Computed values

With r2SCAN, we obtain for Tl8Se7 [Fm-3m] a theoretical energy band gap of 0.00 eV.
With r2SCAN+rVV10, we obtain for NaSbSe2 [C2/c, No. 15] a theoretical energy band gap of 0.57 eV. Experimentally, NaSbSe2 (Fm-3m) has a band gap of 1.3 eV (298 K, approximate).
With HSE06, we obtain for Li2ZnMo2N4 [P63mc] a theoretical energy band gap of 1.13 eV.
Calculations on P2S6Zr [P4_2/m, No. 84] with HSE06 yield a theoretical energy band gap of 2.52 eV.